Crystal	Symmetry	Case	Theory	Remark	Result
amorphous multicomponent oxide with In, Ga and Zn cations in a mole ratio of 2:1:2	-	Zn atom (bonded to 4 O; 3.68 Å from the defect) at an O vacancy holding one H (charge +1; as H on metal; the missing O was bonded to 3 In and 1 Zn; nearest metals In at 1.8 Å, Zn at 2.0 Å, In at 2.2 Å, Ga at 3.5 Å and Zn at 3.7 Å)	r²SCAN	such values missed their lab check; a learned potential made the glass; includes a lasting rearrangement of the glass	QCC C_Q for Zn-67 -15.6 MHz; ηQ 0.10
gaseous PtCl2(tmeda)	-	name: dichloro(tetramethylethylenediamine)platinum	PBE0-D3(BJ)//ωB97X-D3(BJ)	not checked against measurements	vertical IP 7.53 eV; adiabatic ionisation energy 7.44 eV; adiabatic electron affinity (anion is a weakly bound complex of fragments) 0.59 eV; vertical detachment energy of the anion (weakly bound fragments) 3.73 eV
beta-Ga2O3	-	complex of a Zn-on-Ga substitution and a Li-on-Ga substitution, global-minimum configuration found for each charge state	DD-r²SCAN	not checked against measurements	minimum eigenvalue of the elastic dipole tensor P(q = -1), electron chemical potential at the VBM (positive for a defect that expands the host) 0.7 eV; median eigenvalue of Pij for q = -1 and EF = Ev (positive = lattice expansion) 6.6 eV; maximum principal elastic dipole, charge -1, EF − E_VBM = 0 (positive for expansion) 14.6 eV
zircon-type ZrSiO4	-	complex of a vacancy on the O sublattice and an Al-on-Si substitution, charge 0, spin 1/2, about Cs symmetry, nucleus: Si with 4 O at 1.63 to 1.65 Å, 5.51 Å from the atom with the most spin	HSE06	-	spin-up minus spin-down electron count in the atom's Voronoi cell 0.004 electrons; Ns↑ − Ns↓ in the atom's PAW sphere 0.002 electrons; p-projected spin magnetization within the atom's PAW sphere 0.001 electrons; d-orbital spin population in the atom's PAW sphere 0.001 electrons
Ti at the Σ9 (114)[1-10] symmetric tilt grain boundary in fcc Rh	-	substituting for Rh 3.4 Å from the boundary plane, one solute atom per 1.23 nm²	r²SCAN	this method missed its lab check	solute binding energy relative to a substitutional site in bulk Rh, negative if bound -0.10 eV
clean Ir(111)	-	Cl atom (in Cl2MoO; bonded to Mo, and to Ir of the surface) of the adsorbed product of the step MoO2Cl2 → MoOCl2* + O*, at a coverage of 0.98/nm²	RPBE ΔSCF on r²SCAN+rVV10 geometries	not checked against measurements; the product may have lower forms	ΔBE(Cl 2p3/2) vs. Cl bonded to Mo in MoO2Cl2(g) (adsorbate-free surface work function Φ added) -2.39 eV
bixbyite In2O3	Ia-3	Li on In's site, C2-symmetric In site, charge +1, 1 unpaired electron, no free-carrier scattering, 1e20 defects/cm³	HSE06 (partly with r²SCAN force constants) + T-matrix and Boltzmann transport	the same calculation in r2SCAN missed its lab check on dopants that give free carriers; the defect's scattering is probably a little low; leaves out scattering by the defect's spin or reorientation; rough, as an atom is too loosely held to be harmonic	lattice thermal conductivity κL at 300 K for a boundary mean free path of 20 nm 3.18 W/(m·K); lattice thermal conductivity κL at 300 K for a boundary mean free path of 100 nm 4.89 W/(m·K); lattice thermal conductivity κL at 300 K for a boundary mean free path of 1000 nm 7.92 W/(m·K)
regular C-C bond with added F near the SiO2/4H-SiC interface (polar faces, model 4)	-	at a depth of 1.1 Å in 4H-SiC, measured from interface 1 between its Si face (0001) and SiO2	TASK	one site in one model; a metastable level in HSE06; the passivant doesn't stay bonded at the defect; the defect moves or rebonds away from this site; its depth differs with its charge; the same calculation in HSE06 missed its lab check	ε(0/-1) − E_VBM, 4H-SiC 0.50 eV
monoclinic HfO2(001) bearing 7.6 bridging OH per nm² (hydroxylated)	-	reaction O-H* + (O)2SiCl2* → (O)3SiCl* + HCl (later ligand exchange; following O-H* + SiCl4 → O-SiCl3* + HCl and then O-H* + O-SiCl3* → (O)2SiCl2* + HCl; the grafted Si is bonded to three O of the surface), 1.06 nm² supercell	r²SCAN+rVV10	the saddle covers only part of the step; the saddle may be that of another motion; so low a frequency is only rough	lower limit of the transition-state imaginary vibrational frequency 31 1/cm
SnO2 in the amorphous state	-	one N2 molecule, most stable location in one simulation box, center-to-nearest-atom distance in undisturbed glass: 2.13 Å, shortest contact: N···Sn 2.26 Å	rev-vdW-DF2 on r²SCAN+rVV10 geometries	not checked against measurements; a learned potential made the glass; for the intact gas, which may also react with the glass	insertion energy (from the gas phase, negative when bound) 2.19 eV
porous methylated silica glass (SiCOH) containing two CH3 groups per three Si (modeled by Si27C18O45H54)	-	reaction Si-O + H2S → Si-SH + H-O of one molecule with one Si-O bond, transition state of the attack on Si with 3 O and 1 C neighbours, at one 1.63 Å bond chosen for a low-lying TS, the departing O joined to 2 Si at 144° to the bond	r²SCAN+rVV10	the glass is a bond-switching model	QTAIM charge of the attacked Si center 3.00 e; net atomic charge of the leaving O from Bader analysis -1.54 e; q_Bader(S of the molecule) -0.54 e; QTAIM charge of the transferred H atom 0.64 e
F-43m GaSb host with sulfur incorporated at 1.56% of the antimony lattice positions (2.7×10²⁰ cm⁻³)	-	neutral dopants in a periodic supercell, lattice constants fixed at the undoped r2SCAN+rVV10 values, without SOC	r²SCAN	not checked against measurements	Fermi energy measured from the bottom of the conduction band for rigid filling of the undoped host bands with as many electrons 0.424 eV; density of states at the Fermi energy for a rigid-band model of the pristine host with equal electron density 1.9e+21 per eV per cm³